DFT results

[mBEEF] tetragonal TaCo₂Al₃ in P4/mmm: density of states within about 0.2 eV of the Fermi energy = 0.451 states/eV per atom
[DFT-r2SCAN] U2N2Te in P-3m1: density of states within about 0.2 eV of the Fermi energy = 0.832 states/eV per atom, spin polarization near E_F = 99.98 %, maximum site-projected spin moment = 1.612 μ_B
[MACE-MPA-0 (machine-learned potential)] tetragonal SrCu₂Ga₂ in P4/nmm: G_H = 11.54 GPa, modulus of elasticity (Hill average) = 32.38 GPa, C11 = 98.06 GPa, C12 = 20.44 GPa, C13 = 46.73 GPa, C33 = 78.35 GPa
[DFT-r2SCAN] hexagonal LuCo₃CuC in P6/mmm, fixed LaCo₃CuC cell: mean nearest-neighbour distance = 2.204 Å, mean first-shell distance at the Lu site = 3.043 Å
[PBE0] tetragonal selenium(IV) oxide in P4₂/mbc: strong-absorption edge at α = 10 × 10⁴ cm⁻¹ = 6.170 eV, optical reflectivity at a wavelength of 589 nm = 10.32 %, n(589 nm) = 1.947, extinction coefficient k at 589 nm = 0.000, n(193 nm) = 2.907, extinction coefficient k at 193 nm = 0.425; vs expt.: refractive index 1.76 (at 589 nm)
[AM05] orthorhombic CoPtNi₃Al₃ in Amm2 (remark: doubtful: it includes the strain energy of another functional's geometry): ΔH_f = -0.53 eV atom⁻¹
[DFT-PBEsol] rhombohedral La₂Fe₁₇ in R3̄m: density of states within about 0.4 eV of the Fermi energy = 1.425 states/eV per atom, spin polarization near E_F = -5.34 %, maximum site-projected spin moment = 2.443 μ_B
[DFT-PBEsol] Eu2NiCuAs2 in P-6m2: cell volume per atom = 19.5 Å^3/atom
[DFT-r2SCAN] tetragonal dibarium ferrite in P4/mmm, ↑↓↑↓ spin order (remark: doubtful): energy difference E − E(ferromagnetic start) = -222.7 meV per Fe atom
[AM05] Sr4ZnO5 in I4/m: calculated minimum direct energy gap = 2.684 eV
[HSE06+D3] triclinic C₅H₉NO₆S in P1̄, -1.5% axial strain in the [001] direction (remark: doubtful): average electron effective mass = 3.94 m_e
[HSE06+D3(BJ)] C16H11ClO in P1, +0.5% biaxial strain in the (001) plane (remark: doubtful): average electron effective mass = 5.48 m_e
[PBE0] monoclinic AlBiO₃ in C2/m, under biaxial strain of +2% in the (001) plane: strong-absorption edge at α = 10 × 10⁴ cm⁻¹ = 5.073 eV, optical reflectivity at a wavelength of 589 nm = 13.15 %, n(589 nm) = 2.138, extinction coefficient k at 589 nm = 0.000, n(193 nm) = 2.727, extinction coefficient k at 193 nm = 0.809
[r2SCAN+SOC] trigonal KHgTlCl₆ in P312 (remark: doubtful: it includes the strain energy of another functional's geometry): ΔH_f = -1.13 eV atom⁻¹
[DFT-PBEsol] tetragonal ordered SrHf₀.₅Ti₀.₅O₃ in P4/mmm, 5 GPa: median optical excitation energy = 7.265 eV
[DFT-HSE06] trigonal Ni₄Cu₅Sn₃ in P3m1: ΔH_f = -0.09 eV atom⁻¹